Simulation summary

Within DFT (LDA), Pt$_{2}$CoFeB$_{4}$ (Pm) (+1.6% biaxial strain in (100), no Poisson relaxation) is found to have a strain energy per atom of 7.816 meV atom⁻¹ and an average in-plane stress (tensile positive) of 8.200 GPa. Within DFT-PBEsol, MgCs$_{4}$As$_{2}$Cl$_{12}$ (R-3m) (biaxially strained by -0.5% in the (10-10) plane) is found to have a strain energy per atom of 0.246 meV atom⁻¹ and an average in-plane stress (tensile positive) of -0.176 GPa. Within GFN1-xTB (tight binding), Si$_{3}$Ge$_{2}$Sn (Imm2) (biaxially strained by +2.4% in the (001) plane) is found to have a strain energy per atom of 8.403 meV atom⁻¹ and an average in-plane stress (tensile positive) of 2.252 GPa. Within r2SCAN+rVV10, In3GaTe2Se2 (P3m1) (-1.2% biaxial strain in the (0001) plane) is found to have a strain energy per atom of 2.235 meV atom⁻¹ and an average in-plane stress (tensile positive) of -0.974 GPa. Within GFN1-xTB (tight binding), 4H-silicon carbide (P6$_{3}$mc) (biaxially strained by +0.8% in the (0001) plane) is found to have a strain energy per atom of 2.189 meV atom⁻¹ and an average in-plane stress (tensile positive) of 3.824 GPa. Within MACE-MPA-0 (machine-learned potential), rutile FeF2 (P42/mnm) (+2.25% shear strain between [110] and [001]) is found to have a strain energy per atom of 0.568 meV atom⁻¹ and a shear stress σ$_{s}$ of 0.627 GPa. Within DFT-PBEsol, CdMg2ZnO4 (Amm2) (+2.4% biaxial strain in the (001) plane) is found to have a strain energy per atom of 7.868 meV atom⁻¹ and an average in-plane stress (tensile positive) of 3.955 GPa. Within DFT-PBEsol, W$_{2}$MoO$_{9}$ (Cmmm) (+3% strain along [001], no Poisson relaxation) is found to have a strain energy per atom of 21.77 meV atom⁻¹ and a uniaxial stress (tension positive) of 14.75 GPa. ZnSr$_{2}$N$_{2}$ (I4/mmm) (biaxially strained by -1% in the (001) plane) was studied in PET-MAD-S 1.6 (machine-learned potential), where its strain energy per atom equals 1.747 meV atom⁻¹ and its average in-plane stress (tensile positive) equals -1.509 GPa. TiZrBa$_{2}$O$_{6}$ (P4mm) (+2% strain along [100], no Poisson relaxation) was studied in PET-MAD-S 1.6 (machine-learned potential), where its strain energy per atom equals 4.879 meV atom⁻¹ and its uniaxial stress (tension positive) equals 5.497 GPa. Within Stillinger-Weber (force field), Cd$_{3}$S$_{2}$Se (P3m1) (-1% [0001] uniaxial strain) is found to have a strain energy per atom of 0.790 meV atom⁻¹ and a uniaxial stress (tension positive) of -1.007 GPa. Ni$_{6}$FeMn (P4/mmm) (+1.6% biaxial strain in (001), no Poisson relaxation) was studied in MEAM (force field), where its strain energy per atom equals 6.858 meV atom⁻¹ and its average in-plane stress (tensile positive) equals 5.856 GPa.